Computed values

rev-vdW-DF2 predicts that the band of the symmetric Ru-C stretch of C bonded to O and Ru (one mode per cell) at the reacting site after the step O-H* + RuCpEt(CO)2 → O-Ru(C5H5)(CO)2* + C2H6 on α-cristobalite SiO2(101) with 4.9 single silanols per nm² (1.6 nm² cell) (remark: such values missed their lab check in r2SCAN+rVV10; the product may have lower forms; less sure, as it couples to atoms that were held) has a harmonic wavenumber of 482 cm-1.